First-principles data

Calculations on As-site Se (site 3 of 7) in monoclinic In6GaAs7 (space group Cm) (1/21 substitution) with HSE06 (remark: doubtful) yield a substitution energy of 0.17 eV.

Calculations on Ca substituting for Sr in SrNiSn3 (space group I4mm) (1 in 5) with HSE06 yield a substitution energy of 0.38 eV.

With SevenNet-l3i5 (machine-learned potential), we obtain for Zn-site Ag in hexagonal Ti2TaZn6 (space group P6/mmm) (1/18 substitution) a substitution energy of 0.64 eV.

With LDA, we obtain for vanadium-site As in wakefieldite (yttrium orthovanadate) (1/8 substitution) (remark: doubtful: it includes the strain energy of another functional's geometry) a substitution energy of 4.36 eV.

With r²SCAN, we obtain for Pt-site Cu (site 2 of 3) in monoclinic Pt5Al (space group C2/m) (1/30 substitution) a substitution energy of -0.05 eV.

Calculations on Ta-site Ru (13-fold site) in tetragonal Ta2Se (space group P4/nmm) (1/16 substitution) with SevenNet-0 (machine-learned potential) (remark: doubtful: it includes the strain energy of another functional's geometry) yield a substitution energy of -0.04 eV.

With r²SCAN, we obtain for Ca-site Mg (13-fold site) in tetragonal Ca4In2O (space group I4_1/amd) (1/16 substitution) a substitution energy of 0.80 eV.

Calculations on Ni-site Pt in tetragonal NbIrNiZn (space group I-4m2) (1/8 substitution) with r²SCAN yield a substitution energy of -0.66 eV.

With LDA, we obtain for Se-site Bi (next to 3 Mo) in monoclinic NbMoS3Se (space group Cm) (1/6 substitution) (remark: doubtful: it includes the strain energy of another functional's geometry) a substitution energy of 1.79 eV.

With HSE06, we obtain for Lu-site La in monoclinic LuVO4 (lutetium orthovanadate) (space group C2/c) (1/4 substitution) (remark: doubtful: it includes the strain energy of another functional's geometry) a substitution energy of -0.08 eV.

With BEEF-vdW, we obtain for Ir substituting for Co (next to 5 Co, 2 Nb and 6 Ti) in Ti5NbCo6 (space group C2/m) (1 in 12) (remark: doubtful: it includes the strain energy of another functional's geometry) a substitution energy of -0.93 eV.

Calculations on Cu-site Si (site 1 of 2) in kesterite-type CZTSe (1/8 substitution) with PET-OMat-S (machine-learned potential) yield a substitution energy of 1.78 eV.

With GGA-PBEsol, we obtain for Cd substituting for In in InGa5BAs7 (space group R3m) (1 in 4) a substitution energy of 0.45 eV.

With GGA-PBEsol, we obtain for Sc-site Hf in tetragonal CaScSn6 (space group P4/mmm) (1/4 substitution) a substitution energy of 1.19 eV.

With PET-OMat-S (machine-learned potential), we obtain for Cr substituting for Nb in TiNb2Mo3 (space group P4/mmm) (1 in 8) a substitution energy of 0.56 eV.

Calculations on Al-site In in tetragonal HfRh4Zn2Al (space group P4/mmm) (1/4 substitution) with r2SCAN+D3(BJ) yield a substitution energy of 1.38 eV.

With optB88-vdW, we obtain for Pt-site Rh (site 4 of 4) in trigonal Pt4SSe7 (space group P3m1) (1/12 substitution) (remark: doubtful: it includes the strain energy of another functional's geometry) a substitution energy of -0.14 eV.

Calculations on Cu-site Hg (site 1 of 2) in enargite-type copper thiophosphate (1/12 substitution) with GGA-PBEsol yield a substitution energy of 1.73 eV.

Calculations on Te-site Sb (next to 3 Ti) in trigonal TiPtTe4 (space group P-3m1) (1/16 substitution) with HSE06+D3(BJ) yield a substitution energy of 0.86 eV.

With GGA-PBEsol, we obtain for Ta-site In in wolframite-type scandium tantalate (1/8 substitution) a substitution energy of 9.45 eV.

With SevenNet-l3i5 (machine-learned potential), we obtain for Rh-site Fe in cubic Hf2RuRh (space group Fm-3m) (1/8 substitution) a substitution energy of 0.78 eV.

Calculations on N-site C (site 1 of 3) in monoclinic Y2Sc3InN6 (space group C2) (1/18 substitution) with GGA-PBEsol yield a substitution energy of 3.85 eV.

Calculations on In-site Pb (next to 4 Ag and 6 Au) in monoclinic Au3Ag2In3 (space group C2/m) (1/9 substitution) with GGA-PBEsol yield a substitution energy of 0.53 eV.

With HSE06, we obtain for Nb substituting for In in rock-salt InAs (space group Fm-3m) (1 in 16) (remark: doubtful: it includes the strain energy of another functional's geometry) a substitution energy of -0.54 eV.